## (001) Pt2Mo-type VNi2 surface, slab thickness = 3.8 Å
DFT-PBEsol results
density of states within about 0.2 eV of the Fermi energy: 2.025 states/eV per atom

## cubic Na3Bi
DFT-r2SCAN results
formation enthalpy: -0.49 eV atom⁻¹
expt.: Na3Bi (P63/mmc): formation enthalpy = -191 kJ/mol, or -0.494 eV/atom

## (110) rock-salt BaTe surface (space group Fm-3m), slab thickness = 14.8 Å
DFT-PBEsol results
electron affinity (EA): 2.71 eV
expt.: BaTe (cubic, Fm-3m): electron affinity = 1.43 eV (298 K)

## Ti2CoNi3Si6 (space group Amm2), neutral Ni vacancy (site 1 of 2), cell size N_atoms = 24
DFT-PBEsol results
remark: doubtful: the average over energy may be far from the value at the Fermi level itself, and can even change the other way
density of states within about 0.4 eV of the Fermi energy: 0.396 states/eV per atom

## W2S3Se (space group P3m1), vanadium dopant on a W site (next to 6 S), 12.5% V substitution
r2SCAN+rVV10 results
calculated widest band gap in the vicinity of the Fermi level: 0.739 eV
calculated electronic gap between occupied and empty levels: 0.000 eV

## CsRb3Ga4S8 (space group C2)
DFT-r2SCAN results
remark: doubtful
me*: 0.33 m0

## (110) ScInN2 surface (space group P4/mmm), slab thickness = 6.8 Å
DFT-r2SCAN results
electron affinity (EA): 3.70 eV

## GeSc2SeTe3 (space group Imm2), neutral Se vacancy, 35-atom cell, from the pure elements
PET-OMat-S (machine-learned potential) results
formation energy: 2.10 eV

## Ga4PAs3 (space group Pmm2), neutral As-on-P antisite, 32-atom cell, from the pure elements
PET-OMat-S (machine-learned potential) results
formation energy: 0.15 eV

## CdCl2 (space group C2/m), Mg dopant on a Cd site, substituted fraction x = 1/12
vdW-DF-cx results
remark: doubtful: it includes the strain energy of another functional's geometry
energy of substitution: -2.44 eV

## (11-20) SnGeSTe surface (space group R3m), slab thickness = 8.2 Å
DFT-PBEsol results
average nearest-neighbour interatomic distance: 2.575 Å
slab thickness d between the centres of the outermost atoms: 6.367 Å
min. internuclear distance: 2.436 Å

## SnSi3 (space group R3), neutral Si-on-Sn antisite (site 3 of 3), 24-atom cell, Si-rich
DFT-PBE results
formation energy: 0.46 eV

## TaMoN2 (space group P63/mmc), (11-20) surface, 7.3 Å film
DFT-PBE results
surface energy: 2.64 J m⁻²

## (100) RuAsN surface (space group Pmn2_1), slab thickness = 5.7 Å
DFT-PBEsol results
surface energy: 1.54 J m⁻²

## 2H delafossite CuGaO2, neutral Cu vacancy, -1% biaxial (0001) strain, 32-atom supercell, elemental reference states
DFT-PBE results
formation energy: 0.95 eV

## (100) PtPdSi2 surface (space group Pmn2_1), slab thickness = 3.5 Å
DFT-PBE results
remark: doubtful: it includes the strain energy of another functional's geometry
surface energy: 1.16 J m⁻²